{"formula": "Al2Nb3SeI13", "sg": "P1", "xc": "r²SCAN+rVV10", "E_form [eV per atom]": -0.72}
{"formula": "NaLi7O4", "sg": "R-3m", "xc": "r2SCAN meta-GGA", "E_form [eV per atom]": -1.86}
{"formula": "TaNb2N3", "sg": "P-62m", "xc": "r2SCAN meta-GGA", "E_form [eV per atom]": -1.34}
{"formula": "LiTiZn2", "sg": "Fm-3m", "xc": "r2SCAN meta-GGA", "E_form [eV per atom]": -0.12}
{"formula": "ScHf2In2N2", "sg": "P-3m1", "case": "spin-paired calculation", "xc": "r2SCAN meta-GGA", "E_form [eV per atom]": -1.27}
{"formula": "Rb3CuSi4", "sg": "Pmmn", "xc": "r2SCAN meta-GGA", "E_form [eV per atom]": -0.13}
{"formula": "SrLa12Sn2TcO24", "sg": "R3", "xc": "r2SCAN meta-GGA", "E_form [eV per atom]": -3.24}
{"formula": "YBi2SbO6", "sg": "P2/c", "xc": "r²SCAN+U", "E_form [eV per atom]": -2.07}
{"formula": "Re5B2P", "sg": "I4/mcm", "xc": "r2SCAN meta-GGA", "E_form [eV per atom]": -0.09}
{"formula": "Cu3Tl2S2", "sg": "I2_13", "xc": "r²SCAN+rVV10", "E_form [eV per atom]": -0.22}
{"formula": "OsTe16S7O56", "sg": "Pm", "xc": "r²SCAN+rVV10", "E_form [eV per atom]": -1.23}
{"formula": "Nb3Pt2B7", "sg": "P-3m1", "xc": "r2SCAN meta-GGA", "E_form [eV per atom]": -0.51}
{"formula": "BaIr4Sb12", "sg": "Im-3", "xc": "r²SCAN+rVV10", "E_form [eV per atom]": -0.46}
{"formula": "FeIr3", "sg": "P6_3/mmc", "xc": "r2SCAN meta-GGA", "E_form [eV per atom]": -0.07}
{"formula": "CuMg4O5", "sg": "P1", "xc": "r²SCAN+U", "E_form [eV per atom]": -2.56}
{"formula": "BSe", "sg": "R-3m", "xc": "r²SCAN+rVV10", "E_form [eV per atom]": -0.23}